Within r2SCAN+rVV10, a surface Mo atom (bonded to H and 10 Mo, and to Si of the adsorbate; level with the adsorbate-free surface's top heavy atom) beside the adsorbed product of the step SiHMe3 → SiMe3* + H* on clean (110) surface of molybdenum (coverage 0.89 per nm²) (remark: the product may have lower forms) is found to have a d(Mo–H) of 2.03 Å, a min. Mo-Mo bond distance of 2.69 Å, a longest Mo–Mo bond length of 3.16 Å and a Mo(surface)-Si(adsorbate) bond distance of 2.62 Å.